KNd2NbO6 in P21/c, #14 by r2SCAN+rVV10 → shear modulus of elasticity 48 GPa, Young's modulus E 117 GPa
Li2GeO3 in Cmc21, #36 by r2SCAN+rVV10 → shear modulus of elasticity 45 GPa, Young's modulus E 113 GPa
Ni2Te3O8 in C2/c, #15 by r2SCAN+U → shear modulus of elasticity 38 GPa, Young's modulus E 94 GPa
Ba4TiRu3O12 in R-3m, #166 by DFT (r2SCAN) → shear modulus of elasticity 58 GPa, Young's modulus E 152 GPa
Ca3MgO4 in Pm-3m, #221 by DFT (r2SCAN) → shear modulus of elasticity 88 GPa, Young's modulus E 215 GPa
AuCu3-type YSn3 in Pm-3m, #221 by r2SCAN+rVV10 → shear modulus of elasticity 20 GPa, Young's modulus E 54 GPa
Hf3NiN in Cmcm, #63 by DFT (r2SCAN) → shear modulus of elasticity 101 GPa, Young's modulus E 257 GPa
zinc blende YN by DFT (r2SCAN) → shear modulus of elasticity 34 GPa, Young's modulus E 93 GPa
Cs2Pt3Se4 in Fmmm, #69 by DFT (r2SCAN) → shear modulus of elasticity 9 GPa, Young's modulus E 24 GPa
SrCa(CO3)2 in Pmc21, #26 by DFT (r2SCAN) → shear modulus of elasticity 31 GPa, Young's modulus E 81 GPa
MgZr3N4 in I4/mmm by r2SCAN+rVV10 → shear modulus of elasticity 176 GPa, Young's modulus E 426 GPa
CaPtIn in Pnma, #62 by r2SCAN+rVV10 → shear modulus of elasticity 30 GPa, Young's modulus E 81 GPa
AgZnGaTe3 in C2221 by DFT (r2SCAN) → shear modulus of elasticity 20 GPa, Young's modulus E 53 GPa
LiBiGe3Te5 in Cm, #8 by DFT (r2SCAN) → shear modulus of elasticity 13 GPa, Young's modulus E 35 GPa
Li7VAs4 in P42/nmc, #137 by DFT (r2SCAN) → shear modulus of elasticity 30 GPa, Young's modulus E 72 GPa
V2CP MAX phase by DFT (r2SCAN) → shear modulus of elasticity 163 GPa, Young's modulus E 399 GPa
Rb2Al2Sb3 in C2/m by r2SCAN+rVV10 → shear modulus of elasticity 13 GPa, Young's modulus E 34 GPa
ThPd5Au2 in I4/mmm, #139 by DFT (r2SCAN) → shear modulus of elasticity 45 GPa, Young's modulus E 124 GPa
γ-NaFeO2 by r2SCAN+U → shear modulus of elasticity 22 GPa, Young's modulus E 61 GPa
Ba2AlGe2 in C2/m, #12 by DFT (r2SCAN) → shear modulus of elasticity 22 GPa, Young's modulus E 54 GPa
Sc6GeSe5 in C2/m, #12 by r2SCAN+rVV10 → shear modulus of elasticity 52 GPa, Young's modulus E 130 GPa
LaMg3Sb3 in R-3, #148 by r2SCAN+rVV10 → shear modulus of elasticity 27 GPa, Young's modulus E 66 GPa
CaIr2O6 in P-31m, #162 by DFT (r2SCAN) → shear modulus of elasticity 48 GPa, Young's modulus E 126 GPa
Cu4FeGe2S7 in C2 by DFT (r2SCAN) → shear modulus of elasticity 36 GPa, Young's modulus E 94 GPa
Fe2IrGa in F-43m by r2SCAN+rVV10 → shear modulus of elasticity 52 GPa, Young's modulus E 144 GPa
Cu3SnP7 in P21/m, #11 by DFT (r2SCAN) → shear modulus of elasticity 53 GPa, Young's modulus E 123 GPa
Rb3SbSe3 in P213, #198 by r2SCAN+rVV10 → shear modulus of elasticity 8 GPa, Young's modulus E 20 GPa
KCuTe2 in P42/ncm, #138 by r2SCAN+rVV10 → shear modulus of elasticity 11 GPa, Young's modulus E 29 GPa
LiSn2Se3 in Immm, #71 by r2SCAN+rVV10 → shear modulus of elasticity 27 GPa, Young's modulus E 68 GPa
SrRh2Ge2 in I4/mmm by DFT (r2SCAN) → shear modulus of elasticity 60 GPa, Young's modulus E 147 GPa
Ba5Cr5O14 in P-3m1 by DFT (r2SCAN) → shear modulus of elasticity 52 GPa, Young's modulus E 133 GPa
Bi15Sc16RuS48 in R3, #146 by DFT (r2SCAN) → shear modulus of elasticity 27 GPa, Young's modulus E 71 GPa